RbSmS2 [R-3m] was studied in HSE06 (remark: 4f levels left out), where its computed energy gap equals 3.1 eV.
Within r2SCAN, the (100) face of A15 V3As is found to have an electron work function of 3.8 eV.
K2HfF6 [C2/c] was studied in r²SCAN0, where its optical dielectric constant equals 2.11, its frequency of the lowest Γ-point optical mode equals 56 cm⁻¹ and its top of the phonon spectrum at Γ with the LO–TO correction applied equals 563 cm⁻¹.
Within HSE06, on the structure from r²SCAN, Gd6TeO12 [R-3] is found to have an optical dielectric constant of 3.84.
In experiments on Hf2SnC (P63/mmc), the bulk modulus is 169 GPa (MAX phase). Hf2SnC MAX phase was studied in the RPA on the bulk modulus (on r²SCAN's orbitals), where its bulk modulus K calculated within the RPA equals 153 GPa.
Sc2SeS2 [Fddd] was studied in HSE06, where its computed energy gap equals 1.6 eV.
Mg2Te3O8 [C2/c] (temperature: 300, mass of: Mg, mass: 65.4) was studied in Boltzmann equation in r²SCAN, with Mg's mass set to 65.4, where its wave-like tunneling fraction of the lattice thermal conductivity at 300 K from the Boltzmann transport equation in r2SCAN with the mass of one element altered equals 13.00 %, its Γ_4ph/Γ_total of heat-carrying phonons at 300 K (r2SCAN, BTE, mass of one element changed) equals 7.0 %, its phonon mean free path at 50% cumulative lattice thermal conductivity at 300 K (BTE, r2SCAN, one element's mass changed) equals 29.3 nm, its a-axis lattice thermal conductivity κ_lat at 300 K with mass substitution on one element (r2SCAN, phonon BTE) equals 3.10 W m-1 K-1, its b-axis lattice thermal conductivity at 300 K (BTE, r2SCAN) with the atomic mass of one element changed equals 2.63 W m-1 K-1 and its lattice thermal conductivity along the c axis at 300 K (BTE, r2SCAN, one element's mass modified) equals 3.36 W m-1 K-1.
Within r2SCAN, Sc6Se5S [C2/m] is found to have a cell volume per atom of 20 Å3/atom.
θ-Ni2Si was studied in r2SCAN, where its √⟨v_F²⟩ equals 4.65 10⁵ m/s, its intraband plasma frequency for a-axis polarisation equals 5.87 eV, its plasma frequency along the b axis equals 5.87 eV and its plasma frequency along the c axis equals 4.58 eV.
Sr2Sc2O5 [Pbam] was studied in r2SCAN, where its G equals 45 GPa and its Young's modulus equals 118 GPa.
The (111) face of Ti3InB [Pm-3m] was studied in r2SCAN, where its electron work function equals 4.7 eV.
CaO [P6_3/mmc] was studied in BSE on r²SCAN, where its linear dichroism at the O 1s absorption edge equals 2.73 Mb and its E_CBM − E_peak for the first O K-edge XANES peak (BSE) equals 0.7 eV.
Within RPBE, the (10-12) face of CaAuP [P6_3/mmc] is found to have a H adsorption energy (RPBE) of -0.12 eV.
Within r²SCAN+rVV10, Mg2NbN2 [P-3m1] is found to have a D_calc of 4.50 g/cm^3, a formation energy with respect to competing phases of 164 meV/atom, a cohesive energy Ec of 4.95 eV atom⁻¹ and a N(EF) of 0.40 per eV per atom.
Within r²SCAN+rVV10, Hf2(CN2)N2 [P-3m1] is found to have an enthalpy of formation of -1.3 eV atom⁻¹.
Within r2SCAN, Yb2V2O7 pyrochlore is found to have a cell volume per atom of 11 Å3/atom.